At the r2SCAN+rVV10 shifted to the HSE06 gap level, Cs4SrCa3Br12 (space group Im-3m) shows a threshold energy for direct absorption of 10 per micrometer of 6.31 eV, an absorption coefficient at 589 nm from direct transitions of 0.00 per μm and a maximum theoretical PV efficiency for a 0.5-micrometer-thick absorber (direct absorption only) of 0.0 %. At the r2SCAN shifted to the HSE06 gap level, AcGaO₃ (space group Pm3̄m, cubic) shows a threshold energy for direct absorption of 10 per micrometer of 6.99 eV, an absorption coefficient at 589 nm from direct transitions of 0.00 per μm and a maximum theoretical PV efficiency for a 0.5-micrometer-thick absorber (direct absorption only) of 0.0 %. At the r2SCAN+rVV10 shifted to the HSE06 gap level, Br₄Cs₂I₂Pd (space group I4/mmm, tetragonal) shows a threshold energy for direct absorption of 10 per micrometer of 1.64 eV and a maximum theoretical PV efficiency for a 0.5-micrometer-thick absorber (direct absorption only) of 22.8 %. According to r2SCAN shifted to the HSE06 gap with spin–orbit coupling, rocksalt IRb (space group Fm3̄m, cubic) has a threshold energy for direct absorption of 10 per micrometer of 5.56 eV, an absorption coefficient at 589 nm from direct transitions of 0.00 per μm and a maximum theoretical PV efficiency for a 0.5-micrometer-thick absorber (direct absorption only) of 0.0 %. According to r2SCAN+U shifted to the HSE06 gap, Pb2CrTaO6 (space group Fm-3m) has a threshold energy for direct absorption of 10 per micrometer of 4.47 eV, an absorption coefficient at 589 nm from direct transitions of 0.00 per μm and a maximum theoretical PV efficiency for a 0.5-micrometer-thick absorber (direct absorption only) of 0.0 %. At the r2SCAN+U shifted to the HSE06 gap level, CrF₆Rb₂Tl (space group Fm3̄m, cubic) shows a threshold energy for direct absorption of 10 per micrometer of 6.15 eV, an absorption coefficient at 589 nm from direct transitions of 0.00 per μm and a maximum theoretical PV efficiency for a 0.5-micrometer-thick absorber (direct absorption only) of 0.0 %. According to r2SCAN shifted to the HSE06 gap, Cs₂F₆PbPd (space group Fm3̄m, cubic) has a threshold energy for direct absorption of 10 per micrometer of 3.45 eV, an absorption coefficient at 589 nm from direct transitions of 0.00 per μm and a maximum theoretical PV efficiency for a 0.5-micrometer-thick absorber (direct absorption only) of 2.4 %. According to r2SCAN shifted to the HSE06 gap, B₆O₁₂SeZn₄ (space group I4̄3m, cubic) has a threshold energy for direct absorption of 10 per micrometer of 6.71 eV, an absorption coefficient at 589 nm from direct transitions of 0.00 per μm and a maximum theoretical PV efficiency for a 0.5-micrometer-thick absorber (direct absorption only) of 0.0 %. At the r2SCAN shifted to the HSE06 gap level, cation-ordered rocksalt Li₃NbO₄ shows a threshold energy for direct absorption of 10 per micrometer of 5.87 eV, an absorption coefficient at 589 nm from direct transitions of 0.00 per μm and a maximum theoretical PV efficiency for a 0.5-micrometer-thick absorber (direct absorption only) of 0.0 %. At the r2SCAN+U+rVV10 shifted to the HSE06 gap level, Na6VBr6Cl2 (space group Fm-3m) shows a threshold energy for direct absorption of 10 per micrometer of 6.24 eV, an absorption coefficient at 589 nm from direct transitions of 0.00 per μm and a maximum theoretical PV efficiency for a 0.5-micrometer-thick absorber (direct absorption only) of 0.0 %. At the r2SCAN shifted to the HSE06 gap level, Ca6GeO8 (space group Fm-3m) shows a threshold energy for direct absorption of 10 per micrometer of 6.14 eV, an absorption coefficient at 589 nm from direct transitions of 0.00 per μm and a maximum theoretical PV efficiency for a 0.5-micrometer-thick absorber (direct absorption only) of 0.0 %. According to r2SCAN shifted to the HSE06 gap, cubic CaO₃Ti (space group Pm3̄m, cubic) has a threshold energy for direct absorption of 10 per micrometer of 4.23 eV, an absorption coefficient at 589 nm from direct transitions of 0.00 per μm and a maximum theoretical PV efficiency for a 0.5-micrometer-thick absorber (direct absorption only) of 0.1 %.